yttrium-doped tetragonal ZrO2 (space group P42/nmc) with Y on 12.5% of its cation sites and compensating vacancies on 3.12% of its O sites, εxx = εyy = -2% referred to the polar phase's (001) plane, this phase's own lowest-energy orientation, one SQS realization, Zr28Y4O62 / r2SCAN+rVV10 (remark: not checked against measurements) / shortest edge of the pseudocubic cell: 4.999 Å / middle edge of the pseudocubic cell: 5.177 Å / longest edge of the pseudocubic cell: 5.182 Å